According to optB88-vdW//rev-vdW-DF2, adsorbed MoO(H₂O)N on β-phase Mo₂N(001) with a mixed Mo–N termination (remark: the same calculation in rev-vdW-DF2 missed its lab check) has a formation energy (against Mo(s), NH3(g), H2O(g) and H2(g)) of -1.65 eV.
At the optB88-vdW//rev-vdW-DF2 level, Ti(CH₃)Br₃ on Al-terminated Al₃Ti(110) (remark: the same calculation in rev-vdW-DF2 missed its lab check) shows a formation energy (against Ti(s), HBr(g), CH4(g) and H2(g)) of -5.46 eV.
According to RPBE//rev-vdW-DF2, Al(acac) adsorbed on Al-terminated θ-CuAl2(001) (acac: acetylacetonate) (remark: the same calculation in rev-vdW-DF2 missed its lab check; the surface itself rearranges) has a formation energy (against Al(s), CH4(g), H2O(g) and H2(g)) of 5.29 eV.
At the HISS level, the N_O defect in a-In-Ga-Zn-O with a cation ratio of In:Ga:Zn = 2:1:1 (in place of an O atom that was bonded to Ga at 1.83 and 1.88 Å and In at 2.12 Å, Fermi level at the bottom of the conduction band, with 1/2 N₂ and 1/2 O₂ as references) (remark: a learned potential made the glass; not checked against measurements, and a related check on crystals missed; a single hole may be bound too weakly; one site in one model) shows a formation energy (charge 0) of 4.78 eV.
At the HSE06 level, chlorine interstitial defect in amorphous In-Ga-Zn oxide of metal composition In:Ga:Zn = 1:3:6 (at a site where it rests at charge -1 as a chloride ion, with Cl bonded to In at 2.46 Å, Zn at 2.50 Å, Zn at 2.53 Å, Zn at 2.73 Å, Fermi level at the conduction band minimum, against ½Cl2) (remark: a learned potential made the glass; not checked against measurements; one site in one model) shows a formation energy (charge -1) of -1.38 eV.
According to optB88-vdW//rev-vdW-DF2, Ir(C2H4)Cp adsorbed on Ir(111) (remark: the same calculation in rev-vdW-DF2 missed its lab check) has a formation energy (against Ir(s), CH4(g) and H2(g)) of 6.22 eV.
At the r2SCAN+rVV10//rev-vdW-DF2 level, Pt(CH2)(CH3)(cod) adsorbed on Si-terminated PtSi(011) (axes b < a < c) (cod: 1,5-cyclooctadiene) (remark: the same calculation in rev-vdW-DF2 missed its lab check) shows a formation energy (against Pt(s), CH4(g) and H2(g)) of 8.25 eV.
At the rev-vdW-DF2 level, SiH3SiH2SiH2 adsorbed on Ni/Si-terminated NiSi(111) precovered with 1.9 (Cp) per nm² (1.54 nm² cell) (remark: this method missed its lab check on clean surfaces) shows a formation energy (against SiH4(g) and H2(g)) of -1.13 eV.
At the DD-PBE0 level, a peroxide defect formed by hole self-trapping (charge state +2) in amorphous In-Ga-Zn-O (In:Ga:Zn = 3:1:2) (on atoms within a few Å of an O site at the top of the valence band, originally bonded to Zn at 1.93 Å, Zn at 1.95 Å, Zn at 2.12 Å, In at 2.22 Å, Fermi level at the conduction band minimum, against the perfect film) (remark: a learned potential made the glass; not checked against measurements, and a related check on crystals missed; one site in one model) shows a formation energy (charge +2) of 3.40 eV.
At the optB88-vdW//rev-vdW-DF2 level, CCC adsorbed on Al-terminated γ-TiAl(110) (remark: the same calculation in rev-vdW-DF2 missed its lab check) shows a formation energy (against CH4(g) and H2(g)) of 3.62 eV.
According to r2SCAN, hydrogen interstitial near the heterointerface of an amorphous ZrO₂ film on amorphous SiO₂ (4.6 Å inside a-ZrO₂ from interface 1, coordinated by 1 O (q = +1) or 3 Zr (q = -1), EF = EV of a-ZrO₂, H₂ molecule reference) (remark: one site in one model; not checked against measurements) has a formation energy (charge +1) of -2.92 eV.
According to rev-vdW-DF2, MoCl on Si-terminated Mo₅Si₃(110) (remark: this method missed its lab check) has a formation energy (against Mo(s), HCl(g) and H2(g)) of -0.59 eV.
At the HSE06 level, oxygen vacancy near the a-Al₂O₃/a-InGa₃Zn₂O₈ interface (a-Al₂O₃ side, 0.7 Å from interface 1, site with 3 Al nearest neighbors, Fermi level at the valence band maximum of a-InGa₃Zn₂O₈, O₂ molecule reference) (remark: one site in one model; a lower structure may be missing; not checked against measurements) shows a formation energy (charge +2) of -1.48 eV.
According to HISS, the F_O defect in a-Ga-Zn-O (Ga/Zn = 5/1) (O site originally coordinated by three Ga at 1.79, 1.88 and 1.91 Å, Fermi level at the CBM, relative to ½F₂ and ½O₂) (remark: a learned potential made the glass; not checked against measurements; one site in one model) has a formation energy (charge +1) of 1.36 eV and a formation energy (charge -1) of -0.55 eV.
According to RPBE//rev-vdW-DF2, NH₂ on NH/Rh(111) at a precoverage of 6.0 NH/nm² (cell cross-section 1.01 nm^2) (remark: the same calculation in rev-vdW-DF2 missed its lab check on clean surfaces) has a formation energy (against NH3(g) and H2(g)) of 0.59 eV and a change in adsorption energy from the clean surface (positive if weaker) of 0.51 eV.
At the optB88-vdW//rev-vdW-DF2 level, CN adsorbed on Si-terminated ZrSi2(021) (axes c < a < b) (remark: the same calculation in rev-vdW-DF2 missed its lab check) shows a formation energy (against CH4(g), NH3(g) and H2(g)) of 1.74 eV.
At the r2SCAN level, the Cl_O defect in a-Ga-Zn-O (Ga/Zn = 1/5) (in place of an O atom that was bonded to Ga at 1.82 and 1.84 Å and Zn at 1.98 Å, Fermi level at the bottom of the conduction band, with 1/2 Cl₂ and 1/2 O₂ as references) (remark: a learned potential made the glass; not checked against measurements; one site in one model; the ion has left its site, so it's more like an interstitial near a neutral vacancy) shows a formation energy (charge -1) of 1.98 eV.
At the optB88-vdW//rev-vdW-DF2 level, CHC on CO/Ru(0001) at a precoverage of 3.9 CO/nm² (cell cross-section 1.02 nm^2) (remark: the same calculation in rev-vdW-DF2 missed its lab check on clean surfaces) shows a formation energy (against CH4(g) and H2(g)) of 2.08 eV and a change in adsorption energy from the clean surface (positive if weaker) of 0.11 eV.
At the optB88-vdW//rev-vdW-DF2 level, MoBr₂(ads) on Mo(111) (remark: the same calculation in rev-vdW-DF2 missed its lab check) shows a formation energy (against Mo(s), HBr(g) and H2(g)) of -4.57 eV.
According to RPBE//rev-vdW-DF2, CH₂CH₂OH(ads) on W(110) (remark: the same calculation in rev-vdW-DF2 missed its lab check) has a formation energy (against CH4(g), H2O(g) and H2(g)) of 2.03 eV.
According to HISS, interstitial H near the interface of nitrided SiO2 on 4H-SiC(11-20) (5.5 Å into the amorphous SiO2 from interface 1, bonded to 1 O at charge +1, bonded to 1 Si at charge -1, Fermi level at the VBM of 4H-SiC, against H2 molecules) (remark: one site in one model; its depth differs with its charge; not checked against measurements) has a formation energy (charge +1) of -0.61 eV and a formation energy (charge -1) of 3.95 eV.
At the rev-vdW-DF2 level, Ta((CH3)3CN)(CH3NCH2)(N(CH3)2)2 adsorbed on N-terminated ε-TaN(10-11) (remark: this method missed its lab check) shows a formation energy (against Ta(s), CH4(g), NH3(g) and H2(g)) of 3.74 eV.
According to HSE06, the N_O defect in a-In-Ga-Zn-O with a cation ratio of In:Ga:Zn = 1:3:2 (replacing O that had bonds to Ga (1.79 Å), Zn (1.94 and 2.10 Å) and In (2.41 Å), n-type limit (EF at CBM), ½N₂ and ½O₂ reservoirs) (remark: a learned potential made the glass; not checked against measurements, and a related check on crystals missed; a single hole may be bound too weakly; one site in one model) has a formation energy (charge 0) of 4.90 eV.
According to rev-vdW-DF2, SiIN(CH3)2 adsorbed on Si-terminated C49-TiSi2(021) (axes a < c < b) (remark: this method missed its lab check) has a formation energy (against CH4(g), NH3(g), SiH4(g), HI(g) and H2(g)) of -0.54 eV.
At the RPBE//rev-vdW-DF2 level, SiCl₂F adsorbed on tetragonal MoSi₂(110) with mixed Mo/Si termination (remark: the same calculation in rev-vdW-DF2 missed its lab check) shows a formation energy (against HF(g), SiH4(g), HCl(g) and H2(g)) of -2.96 eV.
At the RPBE//rev-vdW-DF2 level, SiN(C(CH3)(NCH3))(CH3) adsorbed on Ni(111) (remark: the same calculation in rev-vdW-DF2 missed its lab check) shows a formation energy (against CH4(g), NH3(g), SiH4(g) and H2(g)) of 4.38 eV.
According to optB88-vdW//rev-vdW-DF2, CHCHCHCC on Si-terminated CoSi₂(111) (remark: the same calculation in rev-vdW-DF2 missed its lab check) has a formation energy (against CH4(g) and H2(g)) of 6.73 eV.
According to RPBE//rev-vdW-DF2, Al(C₂H₅)₃Cl* on Al/Co-terminated CoAl(110) (remark: the same calculation in rev-vdW-DF2 missed its lab check) has a formation energy (against Al(s), CH4(g), HCl(g) and H2(g)) of 4.53 eV.
According to HISS, molecular N₂ trapped interstitially in an amorphous In/Ga/Zn oxide, In:Ga:Zn = 2:1:2 (void-adjacent site, q = 0 geometry: N₂ molecule, no metal bond on one N, d(N–Zn) = 2.41 Å for the other, EF = E_CBM, referenced to gas-phase N₂) (remark: a learned potential made the glass; not checked against measurements; without dispersion; one site in one model) has a formation energy (charge 0) of 1.33 eV.
At the r2SCAN level, interstitial O in amorphous In-Ga oxide (In:Ga = 3:1) (at a site where it rests at charge 0 as a peroxide ion, with O bonded to Ga at 1.96 Å, In at 2.20 Å, and O bonded to Ga at 1.88 Å, In at 2.56 Å, Fermi level at the conduction band minimum, against ½O2) (remark: a learned potential made the glass; not checked against measurements, and a related check on crystals missed; one site in one model) shows a formation energy (charge 0) of 0.74 eV and a formation energy (charge -2) of -0.35 eV.
According to HSE06, the N_O defect in a-In-Ga-Zn-O with a cation ratio of In:Ga:Zn = 1:1:2 (at an O site with original Zn–O bonds of 1.97 and 2.07 Å and In–O bonds of 2.13 and 2.29 Å, EF at the CBM, referenced to ½N₂ and ½O₂) (remark: a learned potential made the glass; not checked against measurements, and a related check on crystals missed; one site in one model) has a formation energy (charge +1) of 6.00 eV and a formation energy (charge -1) of 3.86 eV.
According to r2SCAN+rVV10//rev-vdW-DF2, Ni(cyclo[C(CHCH3)CHCHCHCH])(EtCp) adsorbed on Ni-terminated δ-Ni2Si(100) (axes b < a < c) (remark: the same calculation in rev-vdW-DF2 missed its lab check) has a formation energy (against Ni(s), CH4(g) and H2(g)) of 12.34 eV.